DFT results

| formula | case | functional | remark | result |
|---|---|---|---|---|
| [Au(H2O)4]³⁺ + C3H3N2⁻ ⇌ [Au(C3H4N2)(OH)(H2O)2]²⁺ + H2O in water | ligand, in any protonation state: pyrazole | ωB97M-V/C-PCM//B3LYP-D4 with no outer waters | the same calculation in ωB97M-V/SMD missed its lab check | log10 of the binding constant at 25 °C 68.2 |
| formation of [Fe(C2H9N2)(OH)(H2O)4]³⁺ from [Fe(H2O)6]³⁺ and C2H8N2 in water with loss of H2O | ligand, in any protonation state: ethylenediamine | PBE0-D3(BJ)/SMD//B3LYP-D4 with 12 explicit outer waters | the same calculation in ωB97M-V/SMD missed its lab check; the method's mean absolute error on like measurements is 2.2 log units; a structure keeps a stray imaginary mode | log10 of the binding constant at 25 °C 10.7 |
| displacement of 2 H2O from aqueous [Ru(H2O)6]³⁺ by one C6H5O3⁻ anion to form [Ru(C6H5O3)(H2O)4]²⁺ | ligand, in any protonation state: maltolate | ωB97M-V/SMD//B3LYP-D4 with 12 explicit outer waters | this method missed its lab check; the method's mean absolute error on like measurements is 1.8 log units | log10 of the binding constant at 25 °C 14.0; standard Gibbs energy of reaction at 25 °C -80.2 kJ/mol |
| displacement of 2 H2O from aqueous [Ga(H2O)6]³⁺ by one C3H6NO3⁻ anion to form [Ga(C3H6NO3)(H2O)4]²⁺ | ligand, in any protonation state: L-serinate | LC-ωPBE-D3(BJ)/SMD//B3LYP-D4 with no outer waters | the same calculation in ωB97M-V/SMD missed its lab check; the method's mean absolute error on like measurements is 8.8 log units | log10 of the binding constant at 25 °C 23.6 |